First-principles data

## Cs2MgSnTe4 [I-42m], (100) surface, 4.5 Å film
r2SCAN results
electron affinity χ: 3.5 eV

## arsenopyrite-type FeAsTe (100) surface, 11.2 Å thick film
HSE06 results
electron affinity χ: 4.2 eV

## ordered Sn₀.₅Ge₀.₅ (0001) surface [P6₃/mmc], 21.2 Å slab, dangling bonds saturated with H
r2SCAN+D3(BJ) results
electron affinity χ: 4.4 eV

## In2Al2BAs5 [R3m], (11-20) surface, 8.0 Å film
PBEsol results
electron affinity χ: 4.1 eV

## TlHgCl₃ (100) surface [Pnma], 9.1 Å thick film
LDA results
electron affinity χ: 4.2 eV

## cubic ZnO₂ (001) surface, 4.9 Å thick film
PBEsol results
electron affinity χ: 3.5 eV

## Ba₅P₄ (001) surface [Cmce], 16.7 Å thick film
PBEsol results
remark: doubtful: this method may have relaxed the cell to another structure than the given one
electron affinity χ: 1.3 eV

## Cd₃Zn₃S₄Se₂ (100) surface [C2], 18.1 Å thick film
rev-vdW-DF2 results
electron affinity χ: 4.6 eV

## La₂Fe₂O₃S₂ (100) surface [I4/mmm], 5.9 Å thick film
HSE06 results
remark: doubtful
electron affinity χ: 2.5 eV

## TlSbO4 [Cmmm], (010) surface, 10.8 Å film
HSEsol results
electron affinity χ: 7.0 eV

## ordered Mg₀.₅Cd₀.₂₅Zn₀.₂₅Se (010) surface [Cm], 8.3 Å thick film
HISS results
electron affinity χ: 3.4 eV

## anti-CdCl2-type Cs2O [R-3m], (11-20) surface, 10.3 Å film
PBE0@PBE results
electron affinity χ: 0.9 eV
observed: Cs2O (R-3m): electron affinity = 0.6 eV (approximate)

## LiRhS₂ (101̄0) surface [P3̄m1], 9.3 Å thick film
SCAN results
electron affinity χ: 5.3 eV

## Al₃BNP₃ (010) surface [Cm], 7.0 Å thick film
PBEsol results
electron affinity χ: 4.3 eV

## RbLaSe₂ (112̄0) surface [R3̄m], 8.8 Å thick film
HSE06 results
electron affinity χ: 1.8 eV

## CdHg2Zn2Se5 [R3m], (11-20) surface, 6.3 Å film
HSE06 results
electron affinity χ: 4.0 eV

## ScAsSe [Pnma], (001) surface, 4.5 Å film
r2SCAN+D3(BJ)-ATM results
electron affinity χ: 5.1 eV

## Li2O, (311) film, about 14 Å thick, with Cu for the outermost Li
PBEsol results
electron affinity χ: 1.3 eV

## PbBiO₂F (100) surface [P2₁/m], 12.3 Å thick film
HSE06 results
electron affinity χ: 2.2 eV

## ordered W₀.₅Mo₀.₅S₁.₅Se₀.₅, freestanding sheet
PBE0@PBE results
remark: doubtful
electron affinity χ: 3.6 eV

## Sr₂CuGaO₃S (100) surface [P4/nmm], 9.6 Å thick film
HSE06 results
electron affinity χ: 2.5 eV

## CdZnS2 [P-4m2], (100) surface, 13.8 Å film
r2SCAN results
electron affinity χ: 4.0 eV

## PdTl2Cl6 [Fm-3m], (111) surface, 11.2 Å film
rev-vdW-DF2 results
electron affinity χ: 5.8 eV

## Cd2Zn3S5 [C2], (100) surface, 8.8 Å film
r2SCAN results
electron affinity χ: 4.2 eV